Task: estimate the r²SCAN result for diamond-cubic Ge.
Answer: lattice constant a 5.675 Å, density 5.279 g/cm³, mean distance to the nearest neighbour 2.457 Å and mean distance from Ge to its 4 nearest neighbours 2.457 Å
When it is measured, a = 5.658 Å (diamond, table headed low temperature) and the density is 5.33 g/cm³ (300 K, intrinsic).